With r²SCAN, we obtain for Cr2Mo2N5 in I4/mmm, no. 139 a largest local moment of 2.32 μB, a magnetization of 0.00 T, a modulus of the electron spin polarization P(EF) of 0.0 % and an energy advantage of parallel spin alignment over the best alternative arrangement of -179 meV per magnetic atom.

Calculations on Ba8Mn13Pd3O40 in P2/m, no. 10 with r²SCAN+U (remark: the magnetic order is undecided) yield a largest local moment of 2.70 μB, a magnetization of 0.21 T and an energy advantage of parallel spin alignment over the best alternative arrangement of -33 meV per magnetic atom.

With r²SCAN, we obtain for LiFePt2 in P4/mmm, no. 123 a largest local moment of 3.45 μB, a magnetization of 0.88 T, a modulus of the electron spin polarization P(EF) of 48 % and an energy advantage of parallel spin alignment over the best alternative arrangement of 5 meV per magnetic atom.

With r²SCAN+rVV10, we obtain for ArNiF4 in P21/c, no. 14 a largest local moment of 0.60 μB, a magnetization of 0.12 T, a modulus of the electron spin polarization P(EF) of 25 % and an energy advantage of parallel spin alignment over the best alternative arrangement of 0.0 meV per magnetic atom.

With GGA-PBE, we obtain for Cs3GdBr2Cl4 in C2/c a largest local moment of 6.88 μB, a magnetization of 0.17 T and an energy advantage of parallel spin alignment over the best alternative arrangement of 0.0 meV per magnetic atom.

Calculations on Fe4Br3F5 in P1 with r²SCAN+rVV10 yield a largest local moment of 3.42 μB, a magnetization of 0.00 T and an energy advantage of parallel spin alignment over the best alternative arrangement of -4 meV per magnetic atom.

Calculations on SnVF8 in C2/m, no. 12 with r²SCAN+rVV10 yield a largest local moment of 0.76 μB, a magnetization of 0.00 T and an energy advantage of parallel spin alignment over the best alternative arrangement of -13 meV per magnetic atom.

With r²SCAN+U, we obtain for KFeWO5 in P321, no. 150 a largest local moment of 3.68 μB, a magnetization of 0.00 T and an energy advantage of parallel spin alignment over the best alternative arrangement of -138 meV per magnetic atom.